TaRh (P4/mmm), on the lattice of TaPt by r2SCAN -> density of states within about 0.2 eV of the Fermi level 0.797 states/eV per atom, mean Fermi velocity 6.453 10⁵ m/s
AgCu2Al intermetallic (#25) by HSE06 -> density of states within about 0.2 eV of the Fermi level 0.231 states/eV per atom, mean Fermi velocity 11.97 10⁵ m/s
Ti2AuZn intermetallic (#139), fixed Ti2PdZn cell by LDA -> density of states within about 0.2 eV of the Fermi level 1.028 states/eV per atom, mean Fermi velocity 4.119 10⁵ m/s
A15 V3Au (Pm-3n), -1.2% biaxial strain in the (001) plane by r²SCAN+SOC (remark: doubtful: the average over energy may be far from the value at the Fermi level itself, and can even change the other way) -> density of states within about 0.2 eV of the Fermi level 1.605 states/eV per atom
TaP (tantalum phosphide) (#62) by SCAN+rVV10 -> density of states within about 0.2 eV of the Fermi level 0.338 states/eV per atom
RhB (rhodium boride) (#71) by HISS -> density of states within about 0.2 eV of the Fermi level 0.295 states/eV per atom, mean Fermi velocity 4.659 10⁵ m/s
Nb3Ru4Al intermetallic (#139) by r²SCAN+SOC -> density of states within about 0.2 eV of the Fermi level 0.698 states/eV per atom
La2CdCu (Amm2) by HSE06 -> density of states within about 0.2 eV of the Fermi level 0.654 states/eV per atom, mean Fermi velocity 3.329 10⁵ m/s
AgAl7 intermetallic (#47) by r2SCAN -> density of states within about 0.2 eV of the Fermi level 0.381 states/eV per atom
Sc3Ir2Cu intermetallic (#123) by vdW-DF3-opt1 (remark: doubtful) -> density of states within about 0.2 eV of the Fermi level 0.481 states/eV per atom
CaCuPtSi2 (calcium copper platinum silicide) (#119) by MS1 -> density of states within about 0.2 eV of the Fermi level 0.427 states/eV per atom
La2TiNbGe2 (lanthanum titanium niobium germanide) (#115) by TM (remark: doubtful: the cell isn't fully relaxed) -> density of states within about 0.2 eV of the Fermi level 1.008 states/eV per atom
ordered TiZn0.75Hg0.25 (#139) by r2SCAN -> density of states within about 0.2 eV of the Fermi level 0.514 states/eV per atom, spin polarisation near the Fermi level 16.29 %, largest spin moment on one atom 0.841 μB
ZrV2C2 (zirconium vanadium carbide) (#71), fixed TiV2C2 cell by r2SCAN -> density of states within about 0.2 eV of the Fermi level 0.363 states/eV per atom
Cu2InAuSn2 intermetallic (#115) by PBEsol -> density of states within about 0.2 eV of the Fermi level 0.356 states/eV per atom
SrRh2As2 (strontium rhodium arsenide) (#139) by PBEsol -> density of states within about 0.2 eV of the Fermi level 0.630 states/eV per atom, Drude plasma energy (mean over directions) 4.152 eV, Drude plasma energy (in the basal plane) 4.029 eV, Drude plasma energy (along c) 4.386 eV, resistivity times mean free path, ρλ (mean over directions) 14.93 10⁻¹⁶ Ω m², resistivity times mean free path, ρλ (in the basal plane) 14.92 10⁻¹⁶ Ω m²
AlB2-type YSi2 by SOGGA -> density of states within about 0.2 eV of the Fermi level 0.576 states/eV per atom, mean Fermi velocity 6.977 10⁵ m/s
Nb3Ru intermetallic (#225) by SOGGA -> density of states within about 0.2 eV of the Fermi level 0.554 states/eV per atom, mean Fermi velocity 5.399 10⁵ m/s, Drude plasma energy (mean over directions) 5.950 eV, resistivity times mean free path, ρλ (mean over directions) 9.677 10⁻¹⁶ Ω m²
RhNiZn2 intermetallic (#225) by HSE12 -> density of states within about 0.2 eV of the Fermi level 0.230 states/eV per atom, mean Fermi velocity 7.924 10⁵ m/s
BaCu2AlS4 (barium copper aluminum sulfide) (#121) by PBEsol -> density of states within about 0.2 eV of the Fermi level 0.457 states/eV per atom, shear modulus (Hill average) 22.76 GPa, Young's modulus (Hill average) 61.37 GPa, elastic constant C11 114.4 GPa, elastic constant C12 77.68 GPa, elastic constant C13 48.45 GPa
Ti2SiSb3 (#115) by PBEsol -> density of states within about 0.2 eV of the Fermi level 0.377 states/eV per atom, shear modulus (Hill average) 75.44 GPa, Young's modulus (Hill average) 183.0 GPa, elastic constant C11 192.4 GPa, elastic constant C12 75.58 GPa, elastic constant C13 49.70 GPa
Heusler InPd2Mn, pressurized to 2.5 GPa by TPSS -> density of states within about 0.2 eV of the Fermi level 0.464 states/eV per atom, mean Fermi velocity 7.209 10⁵ m/s, spin polarisation near the Fermi level -21.88 %, largest spin moment on one atom 3.894 μB [experiment: InPd2Mn (cubic, Fm-3m) at ambient pressure: ordered moment = 4.3 μB (for Mn, 4.2 K)]
HfRhPdZn intermetallic (#119), fixed HfRhNiZn cell by HSE06 -> density of states within about 0.2 eV of the Fermi level 0.238 states/eV per atom, mean Fermi velocity 8.184 10⁵ m/s
RuAuSn4 intermetallic (#123) by rVV10 -> density of states within about 0.2 eV of the Fermi level 0.503 states/eV per atom